{"compound": "RbTiPBr2", "space_group": "P-6m2", "system": "neutral Ti-on-P antisite, 35-atom cell", "method": "PBE", "density of states within about 0.4 eV of the Fermi level [states/eV per atom]": 0.484}
{"compound": "TiVC2", "space_group": "R-3m", "method": "r²SCAN", "density of states within about 0.4 eV of the Fermi level [states/eV per atom]": 0.383}
{"compound": "Zr3O", "space_group": "R-3c, rhombohedral", "system": "substitutional P impurity at the O site, 1 out of 8", "method": "PBEsol", "density of states within about 0.4 eV of the Fermi level [states/eV per atom]": 0.667}
{"compound": "V2S2SeTe", "space_group": "P3m1, trigonal", "system": "substitutional In impurity at the vanadium site (next to 3 Se and 3 Te), In doping level: 25%", "method": "r²SCAN", "density of states within about 0.4 eV of the Fermi level [states/eV per atom]": 0.435, "spin polarisation near the Fermi level [%]": -15.81, "net spin moment of the cell [μB]": 2.685, "largest spin moment on one atom [μB]": 0.933}
{"compound": "ordered Ta0.5Nb0.5C", "space_group": "R-3m, rhombohedral", "system": "neutral N interstitial, 32 atoms/cell", "method": "PBE", "density of states within about 0.4 eV of the Fermi level [states/eV per atom]": 0.314}
{"compound": "NaLiHg", "space_group": "P-6m2", "system": "neutral Li-on-Hg antisite, 36-atom cell", "method": "PBE", "density of states within about 0.4 eV of the Fermi level [states/eV per atom]": 0.451}
{"compound": "TiCuAl4", "space_group": "I-4m2", "system": "neutral Cu vacancy, 24-atom cell", "method": "PBE", "density of states within about 0.4 eV of the Fermi level [states/eV per atom]": 0.444}
{"compound": "AlCu6Ag7", "space_group": "Pm, monoclinic", "method": "LDA", "density of states within about 0.4 eV of the Fermi level [states/eV per atom]": 0.285}
{"compound": "ordered Ba0.75Ca0.25", "space_group": "P63/mmc, hexagonal", "system": "neutral C interstitial, 24 atoms/cell", "method": "r²SCAN", "density of states within about 0.4 eV of the Fermi level [states/eV per atom]": 1.552}
{"compound": "Al6Cu2Mo2Ta", "space_group": "Cm, monoclinic", "system": "neutral Cu antisite on the Al site (next to 5 Al, 3 Cu, 2 Mo and 2 Ta), 33 atoms/cell", "method": "AM05", "density of states within about 0.4 eV of the Fermi level [states/eV per atom]": 0.503}
{"compound": "Ti4CN3", "space_group": "P-3m1, trigonal", "system": "neutral N vacancy (site 2 of 2), 32 atoms/cell", "method": "PBEsol", "density of states within about 0.4 eV of the Fermi level [states/eV per atom]": 0.308}
{"compound": "ordered Pt2Ge0.5Si0.5", "space_group": "Cmmm, orthorhombic", "system": "substitutional In impurity at the Ge site, 1 out of 4", "method": "r²SCAN", "density of states within about 0.4 eV of the Fermi level [states/eV per atom]": 0.275}